Calculated properties

According to DFT (r2SCAN), a (1 0 0)-oriented hafnium titanate surface (#119) (HfTiO4-terminated, with HfTiO4 beneath) has a theoretical gap at face of 2.44 eV. At the hybrid DFT (HSE06) level, a chlorine dopant on an oxygen site (Cl_{O}) in Hf3O3N2 (#63) (crystallographic site 8f, atomic coordinates (0, 0.04, 0.12)) shows a transition level above valence band (+1/0) of 3.74 eV, a transition level below conduction band (+1/0) of 0.84 eV, a transition level above valence band (0/-1) of 3.90 eV and a transition level below conduction band (0/-1) of 0.67 eV. According to PBE0, the zirconium-vacancy pair (Zr_{In}–V_{In}) in bixbyite indium sesquioxide (#206) has a binding energy (positive if they attract) (Zr_In(+1) + v_In(-3) → Zr_In–v_In(-2)) of 1.54 eV. At the PBE0 level, Ge on Y's site next to interstitial O in cubic Y2O3 (Ia-3) (remark: Ge_Y–O_i(-1) is lower with its parts further apart) shows a transition level above valence band (+1/-1) of 2.47 eV and a transition level above valence band (-1/-3) of 4.36 eV. According to r2SCAN with HSE06 band edges, a germanium monovacancy (V_{Ge}) in orthorhombic zinc germanium dinitride (remark: further charges may be stable) has a unpaired electrons (charge -3) of 1. At the r2SCAN with HSE06 band edges level, a phosphorus dopant on a chromium site (P_{Cr}) in RbBiCr4O14 (#14) (Wyckoff 4e, x = 0.23, y = 0.05, z = 0.63) shows a transition level above valence band (0/-1) of 1.31 eV and a transition level below conduction band (0/-1) of 2.11 eV. According to r2SCAN with HSE06 band edges, inverse spinel Mg2SnO4 (Imma) has a p type limit above valence band of 1.79 eV and a n type limit below conduction band of -0.02 eV. According to DFT (r2SCAN), the (01-15) surface of Fe2Co2Ge (R-3m) (ending in Fe2Co2Ge over Fe2Co2Ge) has a moment within spheres of topmost atoms (Co) of 1.75 μB and a moment within spheres of topmost atoms (Fe) of 2.99 μB. At the r2SCAN+rVV10 level, CoSc7Br12 (#148) shows a theoretical least direct gap of 0.26 eV. According to DFT (r2SCAN), a dilute solid solution of lanthanum in Hf5Ge3 (#193) (remark: it replaces Hf) has a heat of solution at saturation of 1.38 eV and a change of volume of 13.9 Å³ per solute atom. At the DFT (r2SCAN) level, a disordered solid solution of Re0.75Hf0.25 (#194) (remark: The cell didn't keep the structure that is given, since the atoms of one kind of site moved 0.42 Å together, its atoms lie 0.40 Å (rms) from their sites and it was strained by 11%, so its values are those of a distorted form) shows a volume of 16.0 Å³/atom. At the hybrid DFT (HSE06) level, an aluminum dopant on a carbon site (Al_{C}) in diberyllium carbide (#225) shows a transition level above valence band (+2/+1) of 0.33 eV, a transition level below conduction band (+2/+1) of 1.58 eV, a transition level above valence band (+1/0) of 0.88 eV, a transition level below conduction band (+1/0) of 1.04 eV, a transition level above valence band (0/-1) of 1.28 eV and a transition level below conduction band (0/-1) of 0.63 eV.